Computed values

r2SCAN+rVV10 run on IrWO5 in Cc, #9 (remark: the magnetic order is undecided) finished: magnetic moment = 0.00 μB per atom
r²SCAN run on CaMg2I6 in P-31m finished: magnetic moment = 0.00 μB per atom